Calculated properties

| compound | space group | case | experiment | functional | work function [eV] |
|---|---|---|---|---|---|
| Ti<sub>5</sub>In<sub>2</sub>Sb | I4/mmm | (100) surface plane, 4.1 Å film | - | DFT-r2SCAN | 4.11 |
| Zr<sub>2</sub>VN<sub>2</sub> | C2/m | (100) surface plane, 9.0 Å film | - | MS-PBEl | 3.71 |
| V<sub>2</sub>AuS<sub>4</sub> | Imm2 | (110) surface plane, 15.3 Å film | - | r²SCAN+SOC | 4.97 |
| Y2SnN | R-3m | (11-20) surface, 7.0 Å film | - | mBEEF | 3.25 |
| Zr<sub>2</sub>AuGe<sub>2</sub> | P4/mbm | (100) surface plane, 10.2 Å film | - | r²SCAN+SOC | 3.59 |
| Au<sub>2</sub>InSn | - | (100) surface slab, about 8 Å thick ({11-20} on the underlying hexagonal axes), with Sb for the outermost In | - | DFT-r2SCAN | 4.66 |
| L12 zirconium trialuminide | Pm-3m | (111) surface plane, 9.4 Å film | ZrAl3 (phase not stated): work function = 3.31 eV (1400 K, approximate) | TASK | 4.21 |
| LaIrRhSnP | P4/nmm | (100) surface plane, 4.1 Å film | - | DFT-r2SCAN | 3.96 |